r2SCAN meta-GGA run on La4As2SbP (space group P4/mmm) finished: cell volume per atom = 30.8 Å³ per atom
HSE06 hybrid DFT run on half-Heusler YbPdBi(110) surface, 9.4 Å film finished: theoretical band gap = 0.00 eV
r2SCAN meta-GGA run on Hf2CN4(11-20) surface (space group P-3m1), 5.3 Å film finished: conduction band minimum below the vacuum level = 3.08 eV
PBEsol+D3(BJ) run on CdGeO3 (space group C2/c), (001) surface, 10.5 Å film finished: ionization energy = 6.57 eV
HSE06 hybrid DFT run on Ba5AuAg4(110) surface (space group P4/mmm), 5.6 Å film (remark: doubtful: it includes the strain energy of another functional's geometry) finished: surface energy γ = 0.36 J/m2
r2SCAN meta-GGA run on Au4In3Sn3 (space group P3m1), Cu substitutional on Au (Cu_{Au}) (site 1 of 4), 1 in 12 finished: substitution energy E_sub = 0.55 eV
DFT (PBEsol) run on LiRuPb2O6 (space group P2_1/c) finished: density of electronic states g(E) within roughly 0.4 eV on either side of the Fermi level = 0.370 states/eV per atom, degree of spin polarisation around EF = 9.36 %, largest local magnetic moment (spin contribution) = 0.602 Bohr magnetons
DFT (PBEsol) run on YAgS2 (space group P-42_1m) finished: effective mass of electrons = 0.46 m0
DFT (PBEsol) run on Ca6PtO8 (space group Fm-3m), S substitutional on O (S_{O}) (6-fold site), 1 in 32 finished: a = 9.487 angstrom, mean distance between the dopant and its 6 nearest neighbours = 2.521 angstrom, atomic volume change ΔΩ/Ω0 = 2.460 %
HSE06 hybrid DFT run on Na2Tl3Br5(110) surface (space group C2/m), 8.4 Å film finished: ionization energy = 6.17 eV
DFT (PBEsol) run on InRhO3 perovskite(100) surface, 10.8 Å film finished: conduction band minimum below the vacuum level = 4.92 eV
r2SCAN+D3(BJ) run on Ta7NbN8 (space group C2), O substitutional on N (O_{N}) (site 4 of 4), 1 in 24 finished: substitution energy E_sub = -0.61 eV
DFT (PBEsol) run on PdV2Te6, W substitutional on vanadium (W_{V}) in a sheet, 1 in 6 finished: a = 3.259 angstrom, unit-cell edge length b = 19.85 angstrom, thickness between the outermost atoms = 4.163 angstrom, change in the in-plane area per atom = 0.865 %
r2SCAN meta-GGA run on MnFe14Zn (space group Cmmm), neutral Fe vacancy (V_{Fe}) (site 4 of 6), 32-atom cell finished: avg. 1NN radial relaxation around the defect (+ outward, − inward) = -0.119 angstrom, maximum host-atom displacement = 0.129 angstrom
DFT (PBEsol) run on germanium telluride (GeTe), 2D form finished: ionization energy = 4.71 eV
MACE-MPA-0 (machine-learned potential) run on Sc3As2 (space group Pnma), (010) surface, 5.8 Å film finished: surface energy γ = 1.33 J/m2
DFT (PBEsol) run on Ba3RuCu2O9 (space group P-3m1), neutral O vacancy (V_{O}) (next to 2 Cu), 30-atom cell, from the pure elements finished: E_f = 0.68 eV
SevenNet-l3i5 (machine-learned potential) run on ZrTa2NbN4(11-20) surface (space group P-6m2), 6.0 Å film finished: surface energy γ = 1.88 J/m2
DFT (PBEsol) run on SrAgO2 (space group P4/mmm), N substitutional on O (N_{O}), 1 in 16 finished: substitution energy E_sub = 4.40 eV
r2SCAN meta-GGA run on TaNbC (space group P3m1) finished: formation energy = -0.68 eV per atom
rev-vdW-DF2 run on TaMo2SnS8 (space group P-6m2) finished: density of electronic states g(E) within roughly 0.4 eV on either side of the Fermi level = 0.243 states/eV per atom
HISS run on ScZrCu10 (space group Pmmm), neutral Cu vacancy (site 1 of 5), 24-atom cell finished: density of electronic states g(E) within roughly 0.4 eV on either side of the Fermi level = 0.431 states/eV per atom
DFT (PBEsol) run on L12-ordered Au3Cu, Y substitutional on Au (Y_{Au}), 1 in 24 finished: density of electronic states g(E) within roughly 0.4 eV on either side of the Fermi level = 0.324 states/eV per atom
r2SCAN meta-GGA run on A15 niobium-germanium, Y substitutional on Nb (Y_{Nb}), 1 in 24 finished: a = 5.178 angstrom, mean distance between the dopant and its 14 nearest neighbours = 3.090 angstrom, atomic volume change ΔΩ/Ω0 = 1.851 %
TM run on RbKAgP (space group P21/m), neutral Li interstitial, 32-atom cell finished: theoretical width of the largest electronic gap close to EF = 1.149 eV, theoretical energy of the lowest unoccupied state relative to the highest occupied state = 0.000 eV
HSE06 hybrid DFT run on Ti2PdN(11-20) surface (space group R-3m), 4.4 Å film finished: density of electronic states g(E) within roughly 0.2 eV on either side of the Fermi level = 0.525 states/eV per atom
DFT (PBEsol) run on KMnSb(100) surface (space group P4/nmm), 9.1 Å film (remark: not the ground state) finished: average nearest-neighbour interatomic distance = 2.857 angstrom, distance between the top and bottom atomic planes of the slab = 7.448 angstrom, minimum atomic pair distance r_min = 2.560 angstrom
GFN1-xTB (tight binding) run on Bi2TeSe2 (space group Cm) finished: B0 = 46 GPa
optB88-vdW run on Ag6InSb (space group I4/mmm) (remark: doubtful: it includes the strain energy of another functional's geometry) finished: formation energy = 0.07 eV per atom
EAM (force field) run on Ti3Cu2 (space group I4/mmm) finished: cell volume per atom = 15.4 Å³ per atom
DFT-LDA run on magnesium silicide (Mg2Si) (space group Fm-3m), (111) surface plane, 7.3 Å film finished: ionization energy = 3.61 eV
vdW-DF2 run on SrSnO3 (space group R-3c), Sb substituting for Sn, 1 in 8 finished: substitution energy E_sub = 0.90 eV